First-principles data

1. third intermediate in the aqueous oxidation of the Ge-Si bond of GeH(OH)2-SiH3 (a cluster model of SiGe) by H2O2 with HF, 3 further explicit waters, etchant at 1 mol/L, its parts already together, multistep oxidation; at this point: with the bond broken and nothing in its place: ωB97M-V/SMD//B3LYP-D4 IAO charge on the central Ge atom 0.54 e, partial charge on the leaving silicon from intrinsic atomic orbital analysis 1.07 e
2. second transition state in the aqueous cleavage of the Ge-Si bond of GeH(SiH3)(OH)-SiH3 (a cluster model of SiGe) by F⁻ with NH4⁺, 3 further explicit waters, etchant at 1 mol/L, its parts already together, direct path with no adduct; at this point: H transfer: ωB97M-V/SMD//B3LYP-D4 IAO charge on the central Ge atom 1.02 e, partial charge on the leaving silicon from intrinsic atomic orbital analysis -0.05 e
3. the third transition state in the aqueous cleavage of the Ge-Ge bond of Ge(GeH3)(OH)2-GeH3 (a cluster model of germanium) by F⁻, no further explicit waters, etchant at 1 mol/L, associative path; at this point: H transfer: ωB97M-V/SMD//B3LYP-D4 IAO charge on the central Ge atom 1.37 e, partial charge on the leaving germanium from intrinsic atomic orbital analysis -0.06 e
4. intermediate in the aqueous cleavage of the Ge-Ge bond of Ge(OGeH3)(GeH3)2-GeH3 (a cluster model of germanium under its native oxide) by F⁻, 3 further explicit waters, etchant at 1 mol/L, direct path with no adduct; at this point: with the bond broken and a new group on the center: ωB97M-V/SMD//B3LYP-D4 IAO charge on the central Ge atom 0.94 e, partial charge on the leaving germanium from intrinsic atomic orbital analysis -0.41 e, bond order (Wiberg) of the new Ge–F linkage 0.57
5. the third transition state in the aqueous cleavage of the Ge-Si bond of Ge(SiH3)(OH)2-SiH3 (a cluster model of SiGe) by OH⁻, 2 further explicit waters, etchant at 1 mol/L, associative path; at this point: H transfer: ωB97M-V/SMD//B3LYP-D4 IAO charge on the central Ge atom 1.30 e, partial charge on the leaving silicon from intrinsic atomic orbital analysis -0.01 e
6. first transition state in the aqueous cleavage of the Ge-Ge bond of GeH2(GeH3)-GeH3 (a cluster model of germanium) by water, 2 further explicit waters, in pure water, direct path with no adduct; at this point: Ge-O forms, Ge-Ge breaks and H transfer: ωB97M-V/SMD//B3LYP-D4 IAO charge on the central Ge atom 0.69 e, partial charge on the leaving germanium from intrinsic atomic orbital analysis -0.44 e, WBI of the forming Ge–O bond 0.61
7. third transition state in the aqueous cleavage of the Ge-Si bond of Ge(OH)3-SiH3 (a cluster model of SiGe) by OH⁻ with N(CH3)4⁺, 3 further explicit waters, etchant at 1 mol/L, its parts already together, associative path; at this point: H transfer: ωB97M-V/SMD//B3LYP-D4 IAO charge on the central Ge atom 1.75 e, partial charge on the leaving silicon from intrinsic atomic orbital analysis -0.07 e
8. the second intermediate in the aqueous cleavage of the Ge-Ge bond of Ge(GeH3)(OH)F-GeH3 (a cluster model of germanium) by OH⁻, 3 further explicit waters, etchant at 1 mol/L, associative path; at this point: with the bond broken and a new group on the center: ωB97M-V/SMD//B3LYP-D4 IAO charge on the central Ge atom 1.39 e, partial charge on the leaving germanium from intrinsic atomic orbital analysis -0.39 e